Bi1 Ce1 Hf6 O32 Si8 [No. 82] was studied in r2SCAN, where its E_f equals -3.17 eV atom⁻¹.
Os2MnSi [Fm-3m] was studied in r2SCAN, where its E_f equals -0.32 eV atom⁻¹.
In1 O48 Sb31 [No. 1] was studied in r²SCANh, where its E_f equals -1.38 eV atom⁻¹.
Al1 As1 Ga1 Sb1 [No. 24] was studied in r²SCAN+rVV10, where its E_f equals -0.35 eV atom⁻¹.
Au2MoO4 [P42/mcm] was studied in r2SCAN, where its E_f equals -1.08 eV atom⁻¹.
C4 Ge1 Mo2 Ti3 [No. 194] was studied in r2SCAN, where its E_f equals -0.66 eV atom⁻¹.
N1 Ta1 W1 [No. 129] was studied in r²SCAN+rVV10, where its E_f equals -0.88 eV atom⁻¹.
Within r2SCAN, LuScSeS [R3m] is found to have an E_f of -1.96 eV atom⁻¹.
Within r2SCAN, Hg1 N4 Ti5 Zn1 [No. 156] is found to have an E_f of -1.47 eV atom⁻¹.
As1 O4 Tl3 [No. 173] was studied in HSE06, where its E_f equals -1.08 eV atom⁻¹.
Rh7 Ru5 [No. 156] was studied in r2SCAN, where its E_f equals 0.00 eV atom⁻¹.
Cr1 O4 Ta1 [No. 13] was studied in r2SCAN, where its E_f equals -2.84 eV atom⁻¹.